Calculated properties

DFT-PBEsol predicts that the (11-20) surface of α-LiGaO2 [R-3m] (5.8 Å film) has a mean distance to the nearest neighbour of 1.912 Å, a distance between the film's outermost nuclei of 4.400 Å and a shortest distance between two atoms of 1.840 Å.

DFT-PBEsol gives the (100) surface of BaCu2S2 [I4/mmm] (7.7 Å film) a mean distance to the nearest neighbour of 2.418 Å, a distance between the film's outermost nuclei of 6.157 Å and a shortest distance between two atoms of 2.222 Å.

DFT-PBEsol predicts that a fcc titanium(001) slab (18.3 Å thick film) has a mean distance to the nearest neighbour of 2.812 Å, a distance between the film's outermost nuclei of 16.01 Å and a shortest distance between two atoms of 2.750 Å.

rev-vdW-DF2 gives a 2D sheet of orthorhombic lead selenide (PbSe) [Cmcm, no. 63] (3-layer slab) a mean distance to the nearest neighbour of 2.832 Å, a height between the outermost atoms of 14.88 Å and a mean spacing of the layers of 6.016 Å.